| Crystal | System | Theory | Remark | Dissociation energy at 0 K [eV] |
|---|---|---|---|---|
| the gas-phase dissociation MoF2Cl → MoFCl + F | - | ωB97M-V//ωB97X-D3(BJ) | not checked against measurements | 5.33 |
| gas-phase dissociation GeH3Ph → GeH2Ph + H | - | r²SCAN-D4//ωB97X-D3(BJ) | not checked against measurements | 3.37 |
| gas-phase dissociation SeHEt → SeH + C2H5 | - | PBE0-D3(BJ)//ωB97X-D3(BJ) | not checked against measurements | 2.58 |
| AsF2 + Cl channel of gas-phase AsF2Cl dissociation | - | ωB97M-V//ωB97X-D3(BJ) | not checked against measurements | 3.47 |
| gas-phase dissociation Zr(vinyl)(OMe)3 → Zr(OMe)3 + C2H3 | - | PBE0-D3(BJ)//ωB97X-D3(BJ) | not checked against measurements | 3.32 |
| IrO + H channel of gas-phase Ir(O)H dissociation | - | r²SCAN-D4//ωB97X-D3(BJ) | not checked against measurements; a ground state's spin is unsure | 3.33 |
| gas-phase dissociation Mg(NEtMe)(OH) → Mg(NEtMe) + OH | - | ωB97M-V//ωB97X-D3(BJ) | not checked against measurements | 4.76 |
| gas-phase dissociation Ta(NtBu)(OH) → Ta(NtBu) + OH | - | r²SCAN-D4//ωB97X-D3(BJ) | not checked against measurements | 5.27 |
| gas-phase dissociation AlMe2(NCO) → AlMe2 + NCO | - | B2GP-PLYP-D3(BJ)//ωB97X-D3(BJ) | not checked against measurements | 5.57 |
| removal of one fluorine atom from a free CF3CH=CHF molecule to leave CF3CHCH | parent molecule: (E)-1,3,3,3-tetrafluoropropene | PBE0-D3(BJ)//ωB97X-D3(BJ) | not checked against measurements | 5.27 |
| gas-phase dissociation Si(NMe2)4 → Si(NMe2)3 + NMe2 | - | ωB97M-V//ωB97X-D3(BJ) | not checked against measurements | 4.31 |
| MoCl + O channel of gas-phase MoOCl dissociation | - | ωB97M-V//ωB97X-D3(BJ) | not checked against measurements | 6.05 |
| gas-phase dissociation SnCpMe3 → SnMe3 + Cp | - | B2GP-PLYP-D3(BJ)//ωB97X-D3(BJ) | not checked against measurements | 2.56 |
| gas-phase dissociation Ti(NH2)(NMe2) → Ti(NMe2) + NH2 | - | B2GP-PLYP-D3(BJ)//ωB97X-D3(BJ) | not checked against measurements; a structure keeps a stray imaginary mode; a ground state's spin is unsure | 4.10 |
| fragmentation of FeI into iron and iodine atoms in the vapor phase | - | r²SCAN-D4//ωB97X-D3(BJ) | not checked against measurements; includes a large, rough spin-orbit shift; a ground state's spin is unsure | 2.59 |
| the gas-phase dissociation WO2H → WO2 + H | - | PBE0-D3(BJ)//ωB97X-D3(BJ) | not checked against measurements | 3.28 |